First-principles data

We ran HSE on the (001) surface of Pb4Se3Te in P21/m (10.1 Å film) and found that its surface energy γ is 0.30 J/m².
When a neutral native K interstitial (K_i) in KBaTa2O6 in Fm-3m, no. 225 (30-site supercell, all Δμ = 0 relative to the elemental phases) is calculated with r²SCAN (remark: doubtful), the formation energy E_f is 6.17 eV.